Computed values

rev-vdW-DF2 gives Mg3H4O5 (space group P-3m1) an electron effective mass m* of 0.44 m0. r2SCAN predicts that LiNbO$_{2}$S (space group #9) has an electron effective mass m* of 0.66 m0. LDA predicts that CuInBr$_{4}$ (space group #12) (using the CuGaBr$_{4}$ cell parameters) (remark: doubtful: the gap is so narrow that the bands may be inverted) has an electron effective mass m* of 0.65 m0. r2SCAN predicts that BaPbZr2O6 (space group Amm2) has an electron effective mass m* of 0.66 m0. r²SCAN+D3(BJ) predicts that SiGe3C4 (space group P-43m) (+1% uniaxial strain along [001]) has an electron effective mass m* of 0.37 m0. vdW-DF-cx predicts that NaLiTaNbO$_{6}$ (space group #146) (ε$_{biax}$ = +1.5% in the (0001) plane) has an electron effective mass m* of 0.99 m0. PBE gives Sc$_{5}$InN$_{6}$ (space group #10) (uniaxially strained by +2% along [010], zero transverse strain) an electron effective mass m* of 0.30 m0. rev-vdW-DF2 predicts that h-boron nitride (uniaxially strained by -2.4% along [1$\bar{1}$00], zero transverse strain) has an electron effective mass m* of 0.53 m0. vdW-DF-cx gives K3LaI6 (space group Fm-3m) (remark: doubtful) an electron effective mass m* of 1.02 m0. r2SCAN predicts that KScAg$_{4}$O$_{4}$ (space group #119) (at 10 GPa) has an electron effective mass m* of 0.37 m0. rev-vdW-DF2 predicts that Ni$_{2}$Cl$_{3}$Br (space group #12) (ε$_{biax}$ = +1% in the (001) plane) (remark: doubtful) has an electron effective mass m* of 1.18 m0. r2SCAN gives Pb3ZrTi2O9 (space group Pmm2) (+2% biaxial strain in the (001) plane, other dimensions held) (remark: doubtful) an electron effective mass m* of 1.30 m0. PBE gives Al$_{12}$P$_{6}$As$_{3}$BiSb$_{2}$ (space group #1) (remark: doubtful) an electron effective mass m* of 0.33 m0. RPBE predicts that InSc$_{2}$BN$_{4}$ (space group #8) (+1.5% equibiaxial strain in (010), other strain components zero) (remark: doubtful: this method may have relaxed the cell to another structure than the given one) has an electron effective mass m* of 0.35 m0. TPSS gives Al$_{4}$PAs$_{3}$ (space group #6) an electron effective mass m* of 0.31 m0. PBEsol predicts that SnSiC2 (space group P63mc) (+0.75% uniaxial strain along [11-20]) has an electron effective mass m* of 0.35 m0. GLLB-SC predicts that AlGaHfMoO$_{8}$ (space group #8) (+2.4% equibiaxial strain in (010), other strain components zero) (remark: doubtful) has an electron effective mass m* of 2.33 m0. PBEsol gives ScBiAl2O6 (space group P4/mmm) an electron effective mass m* of 1.15 m0. PBEsol gives CdHg$_{2}$Te$_{3}$ (space group #5) (+1.5% [100] uniaxial strain) an electron effective mass m* of 0.37 m0. PBE predicts that AgCd$_{2}$AlS$_{4}$ (space group #31) has an electron effective mass m* of 0.18 m0. vdW-DF-C09 gives Sn$_{2}$SSe (space group #31) an electron effective mass m* of 0.17 m0. PBEsol gives Ga$_{3}$P$_{2}$As (space group #9) (ε$_{biax}$ = -3% in the (001) plane) (remark: doubtful) an electron effective mass m* of 0.35 m0. PBEsol+U gives Sr$_{2}$ZrSnO$_{6}$ (space group #38) an electron effective mass m* of 0.31 m0. PBE gives iron(III) titanate (Fe$_{2}$TiO$_{5}$) (space group #36) (+3% [100] uniaxial strain) an electron effective mass m* of 2.24 m0. r²SCAN+D3(BJ) gives AlB$_{5}$N$_{3}$P$_{3}$ (space group #38) an electron effective mass m* of 0.26 m0. PBE gives HfZr$_{2}$TiO$_{8}$ (space group #6) an electron effective mass m* of 1.26 m0. PBE gives SrPbZr$_{2}$O$_{6}$ (space group #121) an electron effective mass m* of 0.49 m0. LDA gives BiNbBr8 (space group C2/m) (remark: doubtful) an electron effective mass m* of 0.61 m0. GLLB-SC gives SrPbTiSnO$_{6}$ (space group #47) (at 2.5 GPa) an electron effective mass m* of 0.45 m0. r²SCAN+rVV10 predicts that hübnerite (manganese tungsten oxide) (+4.5% equibiaxial strain in (100), other strain components zero) (remark: doubtful) has an electron effective mass m* of 2.81 m0. SCAN predicts that strontium aluminum tantalate (Sr$_{2}$AlTaO$_{6}$) (space group #123) (ε$_{biax}$ = +1% in the (001) plane) (remark: doubtful) has an electron effective mass m* of 0.44 m0. GLLB-SC gives Be$_{4}$I$_{5}$Br$_{3}$ (space group #1) an electron effective mass m* of 0.90 m0.